Cr6S (chromium sulfide) (P-31m, No. 162) | GGA-PBEsol | B0 217 GPa
Be2TeS (P2/m) | MACE-MPA-0+D3(BJ) (machine-learned potential) | B0 35 GPa
ordered CuIn0.5Al0.5Se2 (I-42m, No. 121) | GGA-PBEsol | B0 68 GPa
ordered Hf0.75Ti0.25NBr (Pm, No. 6) | HSE06+D3(BJ) | B0 66 GPa
Pb4HgS3Se2 (I4mm, No. 107) | MACE-MPA-0 (machine-learned potential) | B0 40 GPa
Sc2InAlN4 (P2/m) | PET-OMAD-S (machine-learned potential) | B0 207 GPa
Pt-Ag compound Pt5Ag (Cmmm, No. 65) | MACE-MPA-0 (machine-learned potential) | B0 208 GPa
Ti2Ta2N3 (titanium tantalum nitride) (I4/mmm, No. 139) | GGA-PBEsol | B0 293 GPa
Lu-Ni-Sn compound LuNi4Sn (Cmmm, No. 65) | GGA-PBEsol | B0 156 GPa
CoPd3Si8 (Pm-3m) | HSE | B0 155 GPa
NaCa2SbO (P4/mmm, No. 123) | PET-OMAD-S+D3(BJ) (machine-learned potential) | B0 60 GPa
ordered InAs0.25P0.75 (Cm, No. 8) | SevenNet-0 (machine-learned potential) | B0 54 GPa